{"formula": "clean Ru(0001)", "case": "O atom (bonded to C and Hf) of intact adsorbed Hf(OtBu)4, surface concentration Γ = 0.63 nm⁻²", "xc": "r2SCAN ΔSCF on r2SCAN+rVV10 geometries", "remark": "not checked against measurements", "core-level O 1s binding-energy shift (relative to O bonded to C and Hf in gaseous Hf(OtBu)4, after adding the adsorbate-free surface's work function) [eV]": -0.27, "initial-state part of the O 1s shift (relative to O bonded to C and Hf in gaseous Hf(OtBu)4, after adding the adsorbate-free surface's work function) [eV]": 1.47, "final-state (screening) part of the O 1s shift (relative to O bonded to C and Hf in gaseous Hf(OtBu)4, after adding the adsorbate-free surface's work function) [eV]": -1.74}
{"formula": "amorphous indium gallium zinc oxide with an atomic ratio of In:Ga:Zn = 3:1:1", "case": "O atom (neighbours Zn at 2.02 Å (which has 5 O), In at 2.18 Å (6 O), In at 2.25 Å (6 O), In at 2.25 Å (6 O)), no defects, quench #7", "xc": "r2SCAN ΔSCF", "remark": "not checked against measurements; a learned potential made the glass", "ΔBE(O 1s) relative to the O mean in the defect-free film [eV]": -0.29}
{"formula": "HfO2/SiO2 on Si(001)", "case": "O atom (bonded to 3 Hf at 2.05 to 2.08 Å; 1.4 Å from the defect's centre; 2.6 Å into the amorphous HfO2 from the SiO2/HfO2 interface nearest the channel's upper face) at an O vacancy (charge 0; 1.6 Å into the amorphous HfO2 from the SiO2/HfO2 interface nearest the channel's upper face) in a stack", "xc": "HSE06 ΔSCF", "remark": "atoms' shifts narrowly missed their lab check; one small model of the interface; atoms move off their sites; the defect has rebonded away from its first site; includes this model's interface dipole", "O 1s core-level shift relative to the mean binding energy inside the defect-free amorphous SiO2 on the channel's upper face [eV]": -1.26}
{"formula": "clean W(110)", "case": "O atom (in C5H7O2; bonded to C, and to 2 W of the surface) of the adsorbed product of the step Cu(acac)2 → Cu(acac)* + acac*, surface concentration Γ = 0.88 nm⁻²", "xc": "RPBE ΔSCF on r2SCAN+rVV10 geometries", "remark": "not checked against measurements; the product may have lower forms", "EB(O 1s) + Φ(adsorbate-free surface) − EB(O 1s of O bonded to 2 H in gas-phase H2O) [eV]": -3.55}
{"formula": "a-HfO2/a-InGaZnO4 stack", "case": "O atom (bonded to 3 Hf at 2.03 to 2.24 Å; 2.5 Å from the defect's centre; 3.3 Å into the amorphous HfO2 from the interface) at an O vacancy (charge 0; 1.9 Å into the amorphous HfO2 from the interface) in a stack", "xc": "PBEsol ΔSCF on HSE06 geometries", "remark": "atoms' shifts narrowly missed their lab check; one small model of the interface; includes a wider rearrangement of the stack; atoms move off their sites; the carrier is trapped on other atoms nearby", "O 1s core-level shift with respect to the mean binding energy in the interior of a-HfO2 without the defect [eV]": -0.20, "O 1s ΔBE (initial-state part, ref. mean BE inside a-HfO2 without the defect) [eV]": -0.11, "core-hole screening part of the oxygen 1s XPS peak shift from the mean position inside the defect-free amorphous HfO2 layer [eV]": -0.09}
{"formula": "α-cristobalite SiO2(101) with 4.9 single silanols per nm²", "case": "O atom (in CrHO3; bonded to H and Cr; accepting an H bond from O, donating an H bond to O) of the adsorbed product of the step O-CrO2Cl* + H2O → O-CrO2(OH)* + HCl (earlier: CrO2Cl2 binds at O-H and loses Cl as HCl), coverage 0.61 per nm²", "xc": "PBEsol ΔSCF on r2SCAN+rVV10 geometries", "remark": "not checked against measurements; the product may have lower forms; less sure, as electrons probably drifted into a level that the hole pulls down", "O 1s XPS chemical shift referenced to the O atom bonded to Cr in the free CrO2Cl2 molecule [eV]": -0.95}
{"formula": "monoclinic ZrO2", "case": "Mg at the Zr position adjacent to a vacant O site, charge -2, on the O site with 4 Zr at 2.15 to 2.27 Å, atom: O with 2 Zr at 2.00 to 2.09 Å and 1 Mg at 2.02 Å, 2.0 Å from the defect", "xc": "r2SCAN ΔSCF", "remark": "such values missed their lab check", "O 1s core-level shift relative to the same site in the perfect crystal [eV]": -0.76, "O 1s core-level shift with respect to the site-averaged pristine bulk value [eV]": -0.99, "initial-state term of ΔEB(O 1s) (defective minus perfect crystal, same site) [eV]": -0.85, "final-state contribution to the O 1s core-level shift relative to the same site in the perfect crystal [eV]": 0.09}
{"formula": "(001)-oriented monoclinic HfO2 on amorphous SiO2", "case": "O atom (bonded to 1 Si at 1.61 Å and 1 Hf at 2.00 Å with an angle of 130°; 4.9 Å from the defect's centre; 0.8 Å into the amorphous SiO2 from the interface) at an O vacancy with added 2 H (charge +2; 0.1 Å into the monoclinic HfO2 from the interface) in a stack", "xc": "PBEsol ΔSCF on HSE06 geometries", "remark": "atoms' shifts narrowly missed their lab check; one small model of the interface; includes this model's interface dipole", "ΔBE of O 1s (reference: mean line inside monoclinic HfO2, defect absent) [eV]": 0.60, "O 1s core-level shift in the initial-state approximation, referenced to the average over interior sites of defect-free m-HfO2 [eV]": -0.09, "O 1s core-level shift due to final-state effects, taking as reference the mean line inside the defect-free monoclinic HfO2 layer [eV]": 0.69}
{"formula": "amorphous Si2N2O slab with 1.7 NH2/nm², 3.4 OH/nm² and 3.4 NH/nm² on its surface", "case": "O atom (bonded to Si of the surface) of reacted O2 (split into O (on N) and O (on Si)), surface concentration Γ = 0.85 nm⁻²", "xc": "r2SCAN ΔSCF on r2SCAN+rVV10 geometries", "remark": "not checked against measurements; one small patch, and a learned potential made the glass; the surface is metastable, as it has a lower form; other products may be lower; less sure, as electrons probably drifted into a level that the hole pulls down", "ΔBE(O 1s) vs. gas-phase H2O (reference O bonded to 2 H) [eV]": -5.32, "final-state term of ΔBE(O 1s) vs. gas-phase H2O (reference O bonded to 2 H) [eV]": -4.84}
{"formula": "amorphous indium gallium zinc oxide with an atomic ratio of In:Ga:Zn = 1:4:1", "case": "O atom (neighbours Ga at 1.96 Å (which has 4 O), Ga at 1.96 Å (4 O), In at 2.19 Å (5 O), Zn at 2.21 Å (5 O); 3.25 Å from the defect) at interstitial H (charge -1; as H on metal; nearest metals In at 1.8 Å, In at 3.0 Å, Ga at 3.1 Å, Ga at 3.2 Å and Ga at 3.2 Å)", "xc": "r2SCAN ΔSCF", "remark": "not checked against measurements; a learned potential made the glass; usually not the lowest form at this charge; includes a lasting rearrangement of the glass; without the cell's charged background, about 0.2 eV higher per unit of positive charge", "ΔBE(O 1s) relative to the O mean in the defect-free film [eV]": 0.19}
{"formula": "w-AlN", "case": "Ge at the Al position adjacent to O at the N position, charge -2, atom: O with 3 Al at 1.78 to 1.80 Å, part of the defect", "xc": "HSE06 ΔSCF on r2SCAN geometries", "remark": "such values missed their lab check", "ΔEB(O 1s) relative to O_N (q = +1) [eV]": -3.07}
{"formula": "SiO2/Si0.75Ge0.25(001) stack with the Si0.75Ge0.25 coherently strained to silicon", "case": "added O atom (bonded to 1 H at 0.96 Å and 1 Si at 1.64 Å with an angle of 119°; 0.6 Å into the amorphous SiO2 from the interface) at a Si dangling bond (backed by two Si and one Ge, a model of the Pb1 centre) with added OH (charge 0; 0.2 Å into the amorphous SiO2 from the interface) in a stack", "xc": "r2SCAN ΔSCF on HSE06 geometries", "remark": "atoms' shifts narrowly missed their lab check; one small model of the interface; the alloy is an ordered stand-in", "O 1s core-level shift with respect to the mean binding energy in the interior of a-SiO2 without the defect [eV]": -1.50}
{"formula": "amorphous indium gallium oxide with an atomic In:Ga ratio of 2:1", "case": "O atom (neighbours In at 2.13 Å (which has 6 O), In at 2.13 Å (6 O), In at 2.14 Å (5 O), In at 2.45 Å (6 O)), no defects, quench #7", "xc": "HSE06 ΔSCF on r2SCAN geometries", "remark": "not checked against measurements; a learned potential made the glass", "ΔBE(O 1s) relative to the O mean in the defect-free film [eV]": -0.06}
{"formula": "bare MgO(100)", "case": "O atom (bonded to C, and to Mg of the surface; one of 2 alike) of intact adsorbed Mo(CO)6, coverage 0.71 per nm²", "xc": "r2SCAN ΔSCF on r2SCAN+rVV10 geometries", "remark": "not checked against measurements; a bond of the surface opens", "ΔEB(O 1s) vs. O bonded to C in gas-phase molybdenum hexacarbonyl [eV]": -2.30, "initial-state part of the O 1s shift (relative to O bonded to C in gaseous hexacarbonylmolybdenum) [eV]": -1.31, "final-state (screening) part of the O 1s shift (relative to O bonded to C in gaseous hexacarbonylmolybdenum) [eV]": -0.99}
{"formula": "β-Ga2O3", "sg": "C2/m", "case": "In on Ga's site next to interstitial Li, charge +1, on the Ga site with 6 O at 1.94 to 2.07 Å, atom: O with 1 Li at 1.81 Å, 2 Ga at 1.86 to 2.02 Å and 1 In at 2.12 Å, 1.8 Å from the defect", "xc": "HSE06 ΔSCF on r2SCAN geometries", "remark": "such values missed their lab check", "O 1s core-level shift relative to the same site in the perfect crystal [eV]": 0.53, "O 1s core-level shift with respect to the site-averaged pristine bulk value [eV]": 0.29}
{"formula": "a-SiO2/a-InGaZnO4 stack", "case": "O atom (bonded to 1 Zn at 1.99 Å and 2 In at 2.04 Å; 3.5 Å from the defect's centre; 1.2 Å into the amorphous InGaZnO4 from the interface) at an O vacancy with added H (charge +1; 1.3 Å into the amorphous SiO2 from the interface) in a stack", "xc": "r2SCAN ΔSCF on HSE06 geometries", "remark": "atoms' shifts narrowly missed their lab check; one small model of the interface; includes a wider rearrangement of the stack; atoms move off their sites; the passivant doesn't stay bonded at the defect; a lower structure may be missing", "ΔEB(O 1s) relative to the same atom in the defect-free system [eV]": 0.07}
{"formula": "amorphous indium gallium zinc oxide with an atomic ratio of In:Ga:Zn = 2:1:3", "case": "O atom (of a hydroxyl; neighbours Ga at 1.94 Å (which has 4 O), Zn at 2.03 Å (4 O), Zn at 2.28 Å (5 O); H at 0.986 Å; 0.99 Å from the defect) at interstitial H (charge -1; as a hydroxyl; nearest metals Zn at 2.4 Å, Ga at 2.4 Å, Zn at 2.4 Å, Zn at 2.7 Å and Ga at 3.1 Å)", "xc": "HSE06 ΔSCF on r2SCAN geometries", "remark": "a learned potential made the glass; it may ionize in a larger cell; metals trap two of the electrons, and in HSE06 such forms are almost never as stable as charge +1; without the cell's charged background, about 0.2 eV higher per unit of positive charge", "ΔBE(O 1s) relative to the O mean in the defect-free film [eV]": 1.90}
{"formula": "hydroxylated hexagonal La2O3(0001), with 10.0 OH per nm²", "case": "O atom (in AlClHO; bonded to H and Al; accepting an H bond from O) of the adsorbed product of the step O-AlCl2* + H2O → O-AlCl(OH)* + HCl (earlier: AlCl3 monomer binds at O-H and loses Cl as HCl), coverage 0.83 per nm²", "xc": "r2SCAN ΔSCF on r2SCAN+rVV10 geometries", "remark": "its lab check passed, but had no case like this; one of several forms of this termination; the surface is metastable, as it has a lower form; the substrate's O line converged slowly; the product may have lower forms; a little less sure, as it converged slowly", "O 1s CLS relative to the substrate component [eV]": 3.54, "screening component of the substrate-referenced oxygen 1s binding-energy shift [eV]": 2.36}
{"formula": "SiO2 layer on the 4H-SiC(1-100) surface", "case": "O atom (bonded to 2 Si at 1.63 to 1.65 Å with an angle of 124°; 3.1 Å from the defect's centre; 0.3 Å into the amorphous SiO2 from the interface) at interstitial H (charge -1; 1.2 Å into the amorphous SiO2 from the interface) in a stack", "xc": "HSE06 ΔSCF", "remark": "atoms' shifts narrowly missed their lab check; one small model of the interface; its carriers may lie in a trap of the stack's own; atoms move off their sites; the H stays a proton, with its electrons on the stack's own atoms", "O 1s core-level shift with respect to the mean binding energy in the interior of a-SiO2 without the defect [eV]": -0.99}
{"formula": "amorphous indium gallium zinc oxide with an atomic ratio of In:Ga:Zn = 5:1:6", "case": "O atom (of a hydroxyl; neighbours Zn at 2.01 Å (which has 4 O), Zn at 2.08 Å (4 O), Zn at 2.14 Å (5 O); H at 0.974 Å; 0.97 Å from the defect) at interstitial H (charge +1; as a hydroxyl; nearest metals Zn at 2.5 Å, Zn at 2.5 Å, Zn at 2.5 Å, Zn at 2.6 Å and Zn at 2.8 Å)", "xc": "HSE06 ΔSCF on r2SCAN geometries", "remark": "a learned potential made the glass; includes a lasting rearrangement of the glass; without the cell's charged background, about 0.2 eV higher per unit of positive charge", "ΔBE(O 1s) relative to the O mean in the defect-free film [eV]": 1.89}
{"formula": "a-Al2O3/a-In3GaZn2O8 stack", "case": "O atom (bonded to 1 Ga at 1.83 Å, 1 Zn at 1.84 Å and 1 In at 2.16 Å; 3.7 Å from the defect's centre; 1.8 Å into the amorphous In3GaZn2O8 from the interface) at an In vacancy with added H (charge 0; 1.7 Å into the amorphous In3GaZn2O8 from the interface) in a stack", "xc": "r2SCAN ΔSCF on HSE06 geometries", "remark": "atoms' shifts narrowly missed their lab check; one small model of the interface", "O 1s core-level shift with respect to the mean binding energy in the interior of a-In3GaZn2O8 without the defect [eV]": -0.64}
{"formula": "bare zinc-blende ZnS(110)", "case": "O atom (bonded to H and C, and to Zn of the surface; donating an H bond to S) of intact adsorbed MeOH, surface concentration Γ = 0.82 nm⁻²", "xc": "HSE06 ΔSCF on r2SCAN+rVV10 geometries", "remark": "not checked against measurements", "O 1s core-level shift relative to O bonded to H and C in gas-phase methanol [eV]": -0.26}
{"formula": "H-terminated Ge(100)-(2×1) (one H per dimer atom)", "case": "O atom (in C4H10AlO; bonded to C and Al) of the adsorbed product of the step Ge-H* + AlMe2(OiPr) → Ge-AlMe(OiPr)* + CH4, surface concentration Γ = 0.78 nm⁻²", "xc": "HSE06 ΔSCF on r2SCAN+rVV10 geometries", "remark": "not checked against measurements; the product may have lower forms", "ΔBE(O 1s) vs. O bonded to C and Al in AlMe2(OiPr)(g) [eV]": -1.03}
{"formula": "a-Al2O3/(-201) β-Ga2O3 heterostructure", "case": "O atom (bonded to 3 Al at 1.78 to 1.93 Å; 2.3 Å from the defect's centre; 4.3 Å into the amorphous Al2O3 from the interface) at an O vacancy (charge 0; 2.6 Å into the amorphous Al2O3 from the interface) in a stack", "xc": "HSE06 ΔSCF", "remark": "atoms' shifts narrowly missed their lab check; one small model of the interface; the glass has partly ordered; includes this model's interface dipole", "core-level O 1s binding-energy shift relative to the mean line inside the β-Ga2O3 without the defect [eV]": -0.57}
{"formula": "monoclinic-phase HfO2(001) capacitor with Ti3AlC(001) electrodes", "case": "O atom (bonded to 2 Hf at 2.01 to 2.02 Å and 1 Ti at 2.11 Å; 2.9 Å from the defect's centre; 2.1 Å into the monoclinic HfO2(001) from the electrode's outer plane) at interstitial B (0.6 Å outside the electrode's outer plane) in a stack", "xc": "r2SCAN ΔSCF", "remark": "atoms' shifts narrowly missed their lab check; one small model of the interface; the stack's own moments are left out; the shift's zero is unsure by a few tenths of an eV", "binding-energy shift of the O 1s photoelectron line from its mean position in defect-free m-HfO2(001) at 3–5.5 Å from the metal [eV]": -1.06}
{"formula": "amorphous indium zinc oxide with an atomic In:Zn ratio of 1:1", "case": "O atom (neighbours In at 2.12 Å (which has 6 O), In at 2.18 Å (6 O), In at 2.27 Å (6 O), In at 2.45 Å (6 O)), no defects, quench #5", "xc": "LAK ΔSCF on r2SCAN geometries", "remark": "not checked against measurements; a learned potential made the glass", "ΔBE(O 1s) relative to the O mean in the defect-free film [eV]": 0.12}
{"formula": "amorphous gallium zinc oxide with an atomic Ga:Zn ratio of 5:1", "case": "O atom (neighbours Ga at 1.87 Å (which has 4 O), Ga at 1.96 Å (5 O), Ga at 2.00 Å (4 O), Ga at 2.25 Å (5 O); 2.92 Å from the defect) at an O vacancy (charge +2; the missing O was bonded to 3 Ga; nearest metals Ga at 2.3 Å, Ga at 2.3 Å, Ga at 2.9 Å, Ga at 3.0 Å and Zn at 3.3 Å)", "xc": "LAK ΔSCF on r2SCAN geometries", "remark": "not checked against measurements; a learned potential made the glass; includes a lasting rearrangement of the glass; without the cell's charged background, about 0.2 eV higher per unit of positive charge", "ΔBE(O 1s) relative to the O mean in the defect-free film [eV]": 0.77}
{"formula": "amorphous indium gallium zinc oxide with an atomic ratio of In:Ga:Zn = 2:3:1", "case": "O atom (neighbours Ga at 1.82 Å (which has 4 O), In at 2.06 Å (6 O), In at 2.20 Å (4 O); 2.41 Å from the defect) at an O vacancy with one H 2.6 Å away (charge -1; as H on metal; the missing O was bonded to 3 In; the metals nearest to the vacant site are In at 1.5 Å, In at 2.0 Å, In at 2.3 Å, Ga at 3.1 Å and Zn at 3.2 Å)", "xc": "r2SCAN ΔSCF", "remark": "not checked against measurements; a learned potential made the glass; metals trap two of the electrons, and in HSE06 such forms are almost never as stable as charge +1; without the cell's charged background, about 0.2 eV higher per unit of positive charge", "ΔBE(O 1s) relative to the O mean in the defect-free film [eV]": -0.72}
{"formula": "amorphous InGaZnO4", "case": "O atom (neighbours Ga at 1.81 Å (which has 4 O), Zn at 1.97 Å (5 O), In at 2.12 Å (4 O); 3.86 Å from the defect) at interstitial H (charge -1; as H on metal; nearest metals In at 1.8 Å, In at 2.2 Å, Zn at 2.4 Å, Ga at 3.1 Å and Ga at 3.3 Å)", "xc": "HSE06 ΔSCF on r2SCAN geometries", "remark": "not checked against measurements; a learned potential made the glass; usually not the lowest form at this charge; includes a lasting rearrangement of the glass; without the cell's charged background, about 0.2 eV higher per unit of positive charge", "ΔBE(O 1s) relative to the O mean in the defect-free film [eV]": -0.15}
{"formula": "HfZrO4", "sg": "Pc", "case": "C on O's site next to Sc on Hf's site, polar orthorhombic phase, Hf and Zr in alternate (001) planes, charge +1, on the O site with 2 Hf at 2.04 to 2.13 Å and 1 Zr at 2.17 Å, atom: O with 1 C at 1.44 Å, 1 Sc at 2.14 Å and 2 Zr at 2.15 to 2.49 Å, 1.4 Å from the defect", "xc": "r2SCAN ΔSCF", "remark": "such values missed their lab check; the ground state's spin is unsure", "O 1s core-level shift relative to the same site in the perfect crystal [eV]": 1.73, "O 1s core-level shift with respect to the site-averaged pristine bulk value [eV]": 1.51, "initial-state term of ΔEB(O 1s) (defective minus perfect crystal, same site) [eV]": 1.58, "final-state contribution to the O 1s core-level shift relative to the same site in the perfect crystal [eV]": 0.15}
{"formula": "fully NH-covered TiN(111), with NH on the N sites that continue the bulk lattice", "case": "O atom (bonded to H, and to Ti of the surface) of intact adsorbed OH, surface concentration Γ = 1.08 nm⁻²", "xc": "r2SCAN ΔSCF on r2SCAN+rVV10 geometries", "remark": "not checked against measurements; an idealized termination; a bond of the surface opens", "EB(O 1s) + Φ(adsorbate-free surface) − EB(O 1s of O bonded to 2 H in gas-phase H2O) [eV]": -5.01, "oxygen 1s chemical shift (initial-state part, relative to oxygen bonded to 2 H in H2O vapour, after adding the work function of the surface without adsorbates) [eV]": -0.89, "final-state (FS) term of the O 1s CLS (ref. O bound to 2 H in H2O gas, adsorbate-free surface WF added) [eV]": -4.12}
{"formula": "Al2O3/Al0.25Ga0.75N(0001) interface", "case": "O atom (bonded to 3 Al at 1.76 to 2.04 Å; 2.1 Å from the defect's centre; 3.1 Å into the amorphous Al2O3 from the interface at the Ga face (0001) of Al0.25Ga0.75N) at an O vacancy (charge +2; 3.6 Å into the amorphous Al2O3 from the interface at the Ga face (0001) of Al0.25Ga0.75N) in a stack", "xc": "HSE06 ΔSCF", "remark": "atoms' shifts narrowly missed their lab check; one small model of the interface; the glass has partly ordered; includes a wider rearrangement of the stack", "ΔEB(O 1s) relative to the same atom in the defect-free system [eV]": 1.04}